Task: estimate the HSE06 result for B₂Ni₃Pd (Pm, no. 6).
Answer: near-Fermi-level density of states (DOS, window half-width ≈ 0.4 eV) 0.309 states/eV per atom

Task: estimate the r2SCAN result for ordered SrAu₂Ga₁.₅Al₀.₅ (P4̄m2, no. 115).
Answer: near-Fermi-level density of states (DOS, window half-width ≈ 0.4 eV) 0.417 states/eV per atom

Task: estimate the HSE06 result for Al₂PdSc₄Zn (R3̄m, no. 166).
Answer: near-Fermi-level density of states (DOS, window half-width ≈ 0.4 eV) 0.420 states/eV per atom

Q: What does GFN1-xTB (tight binding) give for CSi₇ (Cm, no. 8)?
A: The near-Fermi-level density of states (DOS, window half-width ≈ 0.4 eV) is 0.133 states/eV per atom.

Task: estimate the PBEsol result for a neutral vacancy on the Al sublattice (V_{Al}) (14-fold site) in Al₈Fe₄Lu (I4/mmm, no. 139) (26-atom cell).
Answer: near-Fermi-level density of states (DOS, window half-width ≈ 0.4 eV) 0.645 states/eV per atom, spin polarization near the Fermi level -26.41 % and maximum site-projected spin moment 1.479 Bohr magnetons

Task: estimate the HSE06 result for a neutral Te vacancy (site 4 of 5) in La4BiTe7 (P-4m2) (24-atom cell).
Answer: near-Fermi-level density of states (DOS, window half-width ≈ 0.4 eV) 0.241 states/eV per atom

Q: What does BEEF-vdW give for PtSTe (C2/m, no. 12)?
A: The near-Fermi-level density of states (DOS, window half-width ≈ 0.4 eV) is 0.293 states/eV per atom.

Q: What does r2SCAN give for neutral antisite Y on the Al sublattice (Y_{Al}) in Al₃PtSi₂Y₃ (P6̄2m, no. 189) (27-atom cell)?
A: The near-Fermi-level density of states (DOS, window half-width ≈ 0.4 eV) is 0.386 states/eV per atom.

Q: What does HSE12s give for neutral antisite Ti on the Hf sublattice (Ti_{Hf}) (site 2 of 2) in ordered Hf₀.₇₅Ti₀.₂₅N (P4/mmm, no. 123) (32-atom cell)?
A: The near-Fermi-level density of states (DOS, window half-width ≈ 0.4 eV) is 0.327 states/eV per atom.

Task: estimate the PBEsol result for AgPdZr (P4/nmm, no. 129).
Answer: near-Fermi-level density of states (DOS, window half-width ≈ 0.4 eV) 0.617 states/eV per atom

Q: What does r²SCAN+D3(BJ) give for a neutral H interstitial in TaPtSSe3 (P3m1) (24-atom cell)?
A: The near-Fermi-level density of states (DOS, window half-width ≈ 0.4 eV) is 0.307 states/eV per atom.

Q: What does r2SCAN give for Al₃Ba₅Ga₂Sn (P6̄m2, no. 187)?
A: The near-Fermi-level density of states (DOS, window half-width ≈ 0.4 eV) is 0.377 states/eV per atom.

Q: What does rVV10 give for an Au dopant on a Ga site (Au_{Ga}) in hexagonal gallium monotelluride (1 in 16)?
A: The near-Fermi-level density of states (DOS, window half-width ≈ 0.4 eV) is 0.153 states/eV per atom.

Task: estimate the r²SCAN+SOC result for La3Pt8Ni (R-3m).
Answer: near-Fermi-level density of states (DOS, window half-width ≈ 0.4 eV) 0.640 states/eV per atom

Q: What does HSE06 give for Ca₅Pd₂ (P1̄, no. 2)?
A: The near-Fermi-level density of states (DOS, window half-width ≈ 0.4 eV) is 0.495 states/eV per atom.

Task: estimate the rev-vdW-DF2 result for IrPdCuGa (F-43m).
Answer: near-Fermi-level density of states (DOS, window half-width ≈ 0.4 eV) 0.438 states/eV per atom